crystal; system; theory; remark; log10 of net reaction events per site per second at 150 °C, disregarding competing reactions; log10 of net reaction events per site per second at 250 °C, disregarding competing reactions; log10 of net reaction events per site per second at 350 °C, disregarding competing reactions; log10 of net reaction events per site per second at 450 °C, disregarding competing reactions
amorphous HfO2 with 6.7 OH per 100 Å² of surface; "reaction C6H13S* + H2O → HexSH + OH* at a full inhibitor layer of hexanethiol (bound by HexSH + OH* → C6H13S* + H2O; 4.2 per nm²), 1.19 nm² supercell, gas pressure 10 Pa"; transition-state theory on ωB97M-V//r²SCAN+rVV10; "r2SCAN+rVV10 missed its lab check on layers' densities and losses; one patch of a glass that a learned potential made; the loss may only thin the layer"; -3.2; -2.3; -1.7; -1.2